{"compound": "ZnY₃N", "space_group": "P4/mmm", "method": "GGA-PBEsol", "incompressibility [GPa]": 83}
{"compound": "YKCs₂Br₆", "space_group": "Fm-3m", "system": "under biaxial strain of +3.6% in the (001) plane, other dimensions fixed", "method": "evGW0+BSE", "E_b^exc of the direct-exciton ground state [eV]": 1.501, "first bright exciton energy E_X [eV]": 5.649, "n_BSE(589 nm)": 1.707}